Simulation summary

HfZrMoCo (space group P4mm) by SCAN (remark: doubtful: it includes the strain energy of another functional's geometry) → ΔH_f -0.22 eV/atom
Pb2CdSnTe4 (space group No. 99), (110)-plane biaxial strain: -2.4%, cell clamped out of plane by DFT-PBEsol → DOS within ~0.2 eV of E_F 0.133 states/eV per atom, E_strain 16.04 meV/atom, average in-plane stress (tensile positive) -3.665 GPa
Ba2CoZnN (space group No. 123) by SevenNet-l3i5 (machine-learned potential) → G_H 24.53 GPa, polycrystalline Young's modulus (Hill) 61.79 GPa, elastic constant C11 71.13 GPa, elastic constant C12 11.99 GPa, elastic constant C13 14.73 GPa, elastic constant C33 202.4 GPa
Ta3Pd2 (space group I4/mmm), -2% biaxial strain in the (001) plane by DFT-HSE06 → DOS within ~0.2 eV of E_F 0.504 states/eV per atom, average in-plane stress (tensile positive) -5.589 GPa
Cs3Ag2Br (space group No. 123) by SevenNet-l3i5 (machine-learned potential) (remark: without LO-TO splitting) → highest Γ-point phonon frequency 75 cm-1
ordered In0.75Ga0.25Se (space group No. 160), ε_biax = -1.5% in the (0001) plane by r2SCAN+D3(BJ) → E_strain 3.773 meV/atom, average in-plane stress (tensile positive) -1.460 GPa
NaAlSeS (space group C2) by DFT-r2SCAN → effective mass of electrons 0.27 m_0
TiVZn4 (space group No. 216) by DFT-PBEsol (remark: not the ground state; without LO-TO splitting) → highest Γ-point phonon frequency 354 cm-1
CSe (space group Pnma) by vdW-DF2 (remark: without LO-TO splitting) → highest Γ-point phonon frequency 986 cm-1
BaGa6 (space group No. 123) by optPBE-vdW → DOS within ~0.2 eV of E_F 0.421 states/eV per atom
FeCo2Pd (space group No. 99) by WC → net spin moment 1.59 μ_B/atom
RhAg4 (space group No. 87) by BLYP → calculated band gap 0.00 eV